DFT results

## isolated neutral Cl–Cs atom pair, collision: head-on, energy: CM frame, electronic state: lowest found
scalar-relativistic Hartree-Fock results
remark: not checked against measurements
r_min(E = 1 eV): 2.141 angstrom
r_min(E = 3 eV): 2.034 angstrom
r_min(E = 10 eV): 1.805 angstrom
r_min(E = 30 eV): 1.505 angstrom
r_min(E = 100 eV): 1.171 angstrom
r_min(E = 300 eV): 0.866 angstrom

## free pair of neutral silver atoms, collision: head-on, energy: CM frame, electronic state: lowest found
scalar-relativistic PBE0 results
remark: not checked against measurements
r_min(E = 1000 eV): 0.705 angstrom
r_min(E = 3000 eV): 0.509 angstrom

## an isolated pair of neutral Co and Y atoms, lowest electronic state found, head-on collision, by centre-of-mass energy
scalar-relativistic r²SCAN results
remark: not checked against measurements
r_min(E = 300 eV): 0.796 angstrom
r_min(E = 1000 eV): 0.591 angstrom
r_min(E = 3000 eV): 0.411 angstrom

## an isolated pair of neutral Mo and La atoms, lowest electronic state found, head-on collision, by centre-of-mass energy
scalar-relativistic PBE0 results
remark: not checked against measurements
r_min(E = 1 eV): 1.838 angstrom
r_min(E = 3 eV): 1.770 angstrom
r_min(E = 10 eV): 1.634 angstrom
r_min(E = 30 eV): 1.452 angstrom
r_min(E = 100 eV): 1.208 angstrom
r_min(E = 300 eV): 0.967 angstrom

## an isolated pair of neutral N and Hg atoms, lowest electronic state found, head-on collision, by centre-of-mass energy
scalar-relativistic Hartree-Fock results
remark: not checked against measurements
r_min(E = 1000 eV): 0.4799 angstrom
r_min(E = 3000 eV): 0.3209 angstrom

## an isolated pair of neutral Zn and Rh atoms, lowest electronic state found, head-on collision, by centre-of-mass energy
scalar-relativistic Hartree-Fock results
remark: not checked against measurements
r_min(E = 1000 eV): 0.613 angstrom
r_min(E = 3000 eV): 0.442 angstrom

## isolated neutral Tc–Lu atom pair, collision: head-on, energy: CM frame, electronic state: lowest found
scalar-relativistic r²SCAN results
remark: not checked against measurements
r_min(E = 300 eV): 0.926 angstrom
r_min(E = 1000 eV): 0.702 angstrom
r_min(E = 3000 eV): 0.520 angstrom

## isolated neutral Rb–Ta atom pair, collision: head-on, energy: CM frame, electronic state: lowest found
scalar-relativistic MP2 results
remark: not checked against measurements; lacks spin-orbit coupling, which matters here
r_min(E = 10 eV): 1.763 angstrom
r_min(E = 30 eV): 1.487 angstrom
r_min(E = 100 eV): 1.187 angstrom

## isolated neutral Lu–Os atom pair, collision: head-on, energy: CM frame, electronic state: lowest found
scalar-relativistic PBE0 results
remark: not checked against measurements; lacks spin-orbit coupling, which matters here
r_min(E = 1 eV): 1.781 angstrom
r_min(E = 3 eV): 1.713 angstrom
r_min(E = 10 eV): 1.575 angstrom
r_min(E = 30 eV): 1.405 angstrom
r_min(E = 100 eV): 1.184 angstrom

## an isolated pair of neutral Li and Y atoms, lowest electronic state found, head-on collision, by centre-of-mass energy
scalar-relativistic Hartree-Fock results
remark: not checked against measurements
r_min(E = 1000 eV): 0.3075 angstrom
r_min(E = 3000 eV): 0.1765 angstrom

## isolated neutral C–Tc atom pair, collision: head-on, energy: CM frame, electronic state: lowest found
scalar-relativistic ωB97M-V results
remark: not checked against measurements
r_min(E = 1 eV): 1.247 angstrom
r_min(E = 3 eV): 1.211 angstrom
r_min(E = 10 eV): 1.123 angstrom
r_min(E = 30 eV): 0.989 angstrom
r_min(E = 100 eV): 0.801 angstrom
r_min(E = 300 eV): 0.605 angstrom

## isolated neutral Mn–La atom pair, collision: head-on, energy: CM frame, electronic state: lowest found
scalar-relativistic PBE0 results
remark: not checked against measurements
r_min(E = 1 eV): 1.814 angstrom
r_min(E = 3 eV): 1.691 angstrom
r_min(E = 10 eV): 1.507 angstrom
r_min(E = 30 eV): 1.303 angstrom
r_min(E = 100 eV): 1.063 angstrom
r_min(E = 300 eV): 0.849 angstrom

## free pair of neutral fluorine atoms, collision: head-on, energy: CM frame, electronic state: lowest found
scalar-relativistic r²SCAN results
remark: not checked against measurements
r_min(E = 1000 eV): 0.2803 angstrom
r_min(E = 3000 eV): 0.1562 angstrom

## isolated neutral He–Li atom pair, collision: head-on, energy: CM frame, electronic state: lowest found
scalar-relativistic CCSD(T) results
remark: not checked against measurements
r_min(E = 1 eV): 1.292 angstrom
r_min(E = 3 eV): 1.026 angstrom
r_min(E = 10 eV): 0.770 angstrom
r_min(E = 30 eV): 0.542 angstrom
r_min(E = 100 eV): 0.3038 angstrom
r_min(E = 300 eV): 0.151 angstrom

## isolated neutral Xe–Ba atom pair, collision: head-on, energy: CM frame, electronic state: lowest found
scalar-relativistic CCSD(T) results
remark: not checked against measurements
r_min(E = 1 eV): 2.932 angstrom
r_min(E = 3 eV): 2.559 angstrom
r_min(E = 10 eV): 2.158 angstrom
r_min(E = 30 eV): 1.794 angstrom
r_min(E = 100 eV): 1.396 angstrom
r_min(E = 300 eV): 1.054 angstrom

## isolated neutral Ar–V atom pair, collision: head-on, energy: CM frame, electronic state: lowest found
scalar-relativistic MP2 results
remark: not checked against measurements
r_min(E = 1 eV): 2.096 angstrom
r_min(E = 3 eV): 1.842 angstrom
r_min(E = 10 eV): 1.542 angstrom
r_min(E = 30 eV): 1.249 angstrom
r_min(E = 100 eV): 0.936 angstrom
r_min(E = 300 eV): 0.709 angstrom

## an isolated pair of neutral N atoms, lowest electronic state found, head-on collision, by centre-of-mass energy
scalar-relativistic MP2 results
remark: not checked against measurements
r_min(E = 1000 eV): 0.2187 angstrom
r_min(E = 3000 eV): 0.119 angstrom

## an isolated pair of neutral C and Y atoms, lowest electronic state found, head-on collision, by centre-of-mass energy
scalar-relativistic MP2 results
remark: not checked against measurements
r_min(E = 1000 eV): 0.3953 angstrom
r_min(E = 3000 eV): 0.2486 angstrom

## isolated neutral Cr–In atom pair, collision: head-on, energy: CM frame, electronic state: lowest found
scalar-relativistic r²SCAN results
remark: not checked against measurements
r_min(E = 1 eV): 2.095 angstrom
r_min(E = 3 eV): 1.924 angstrom
r_min(E = 10 eV): 1.669 angstrom
r_min(E = 30 eV): 1.401 angstrom
r_min(E = 100 eV): 1.104 angstrom
r_min(E = 300 eV): 0.838 angstrom

## an isolated pair of neutral Mg and Ta atoms, lowest electronic state found, head-on collision, by centre-of-mass energy
scalar-relativistic MP2 results
remark: not checked against measurements; lacks spin-orbit coupling, which matters here; less sure, as one determinant describes the pair poorly
r_min(E = 1 eV): 2.275 angstrom

## isolated neutral Mn–Sn atom pair, collision: head-on, energy: CM frame, electronic state: lowest found
scalar-relativistic PBE0 results
remark: not checked against measurements
r_min(E = 1 eV): 2.000 angstrom
r_min(E = 3 eV): 1.875 angstrom
r_min(E = 10 eV): 1.653 angstrom
r_min(E = 30 eV): 1.402 angstrom
r_min(E = 100 eV): 1.113 angstrom
r_min(E = 300 eV): 0.850 angstrom

## isolated neutral Mo–Pt atom pair, collision: head-on, energy: CM frame, electronic state: lowest found
scalar-relativistic MP2 results
remark: not checked against measurements; lacks spin-orbit coupling, which matters here
r_min(E = 30 eV): 1.407 angstrom
r_min(E = 100 eV): 1.178 angstrom

## isolated neutral Mg–W atom pair, collision: head-on, energy: CM frame, electronic state: lowest found
scalar-relativistic PBE0 results
remark: not checked against measurements; lacks spin-orbit coupling, which matters here
r_min(E = 1 eV): 2.140 angstrom
r_min(E = 3 eV): 1.949 angstrom
r_min(E = 10 eV): 1.633 angstrom
r_min(E = 30 eV): 1.315 angstrom
r_min(E = 100 eV): 1.020 angstrom

## isolated neutral Si–Ru atom pair, collision: head-on, energy: CM frame, electronic state: lowest found
scalar-relativistic PBE0 results
remark: not checked against measurements
r_min(E = 1 eV): 1.619 angstrom
r_min(E = 3 eV): 1.558 angstrom
r_min(E = 10 eV): 1.422 angstrom
r_min(E = 30 eV): 1.231 angstrom
r_min(E = 100 eV): 0.994 angstrom
r_min(E = 300 eV): 0.762 angstrom

## isolated neutral Mg–Bi atom pair, collision: head-on, energy: CM frame, electronic state: lowest found
scalar-relativistic PBE0 results
remark: not checked against measurements
r_min(E = 300 eV): 0.818 angstrom
r_min(E = 1000 eV): 0.570 angstrom
r_min(E = 3000 eV): 0.394 angstrom

## isolated neutral Al–Se atom pair, collision: head-on, energy: CM frame, electronic state: lowest found
scalar-relativistic r²SCAN results
remark: not checked against measurements
r_min(E = 1 eV): 1.647 angstrom
r_min(E = 3 eV): 1.585 angstrom
r_min(E = 10 eV): 1.440 angstrom
r_min(E = 30 eV): 1.223 angstrom
r_min(E = 100 eV): 0.930 angstrom
r_min(E = 300 eV): 0.700 angstrom

## isolated neutral O–Nb atom pair, collision: head-on, energy: CM frame, electronic state: lowest found
scalar-relativistic LDA results
remark: not checked against measurements
r_min(E = 1 eV): 1.235 angstrom
r_min(E = 3 eV): 1.208 angstrom
r_min(E = 10 eV): 1.134 angstrom
r_min(E = 30 eV): 1.008 angstrom
r_min(E = 100 eV): 0.824 angstrom
r_min(E = 300 eV): 0.641 angstrom

## isolated neutral F–Ru atom pair, collision: head-on, energy: CM frame, electronic state: lowest found
scalar-relativistic ωB97M-V results
remark: not checked against measurements
r_min(E = 1000 eV): 0.4613 angstrom
r_min(E = 3000 eV): 0.3014 angstrom

## isolated neutral Sc–Rh atom pair, collision: head-on, energy: CM frame, electronic state: lowest found
scalar-relativistic CCSD(T) results
remark: not checked against measurements
r_min(E = 1000 eV): 0.587 angstrom
r_min(E = 3000 eV): 0.4027 angstrom

## isolated neutral Sr–Pb atom pair, collision: head-on, energy: CM frame, electronic state: lowest found
scalar-relativistic r²SCAN results
remark: not checked against measurements
r_min(E = 300 eV): 0.988 angstrom
r_min(E = 1000 eV): 0.734 angstrom
r_min(E = 3000 eV): 0.531 angstrom

## isolated neutral Be–C atom pair, collision: head-on, energy: CM frame, electronic state: lowest found
scalar-relativistic LDA results
remark: not checked against measurements
r_min(E = 1000 eV): 0.1579 angstrom
r_min(E = 3000 eV): 0.0754 angstrom

## isolated neutral Cl–Tl atom pair, collision: head-on, energy: CM frame, electronic state: lowest found
scalar-relativistic CCSD(T) results
remark: not checked against measurements
r_min(E = 300 eV): 0.859 angstrom
r_min(E = 1000 eV): 0.620 angstrom